1. BCr₆SiSn (P-6): revPBE mean atomic volume 12.5 Å^3/atom